3C-SiC, Zn substituting for C, 1E20 defects/cm3 of charge +4, Zn shifted off its lattice site (interstitial-like, adjacent vacancy), phonon scattering by carriers not included
functional: PBEsol (partly with r2SCAN force constants) + T-matrix and Boltzmann transport
remark: the same calculation in r2SCAN missed its lab check on dopants that give free carriers; the defect's scattering is probably a little low; may not be converged in the phonon mesh; from a small supercell, whose images affect the defect strongly
κL at 200 K: 204 W/(m·K)
κL at 400 K: 125 W/(m·K)
κL at 600 K: 92.9 W/(m·K)